DFT results

## (10-1) τ1-Fe3Al3Si2 surface
r2SCAN meta-GGA results
remark: on (10−1), N next to Al, H to Fe
NH3 dissociated-state energy with the fragments next to each other (r2SCAN meta-GGA): -1.06 eV

## (001) NbFe10Co16Ni8Ga13 surface (Pmm2)
r2SCAN meta-GGA results
remark: on the NbNi4Ga3 side of (001), next to Nb and Ni
NH3 dissociated-state energy with the fragments next to each other (r2SCAN meta-GGA): -1.52 eV

## (001) Ba5Hg3O surface (P4/mmm)
r2SCAN meta-GGA results
remark: on the second side of (001), nearest to Ba
NH3 dissociated-state energy with the fragments next to each other (r2SCAN meta-GGA): -1.21 eV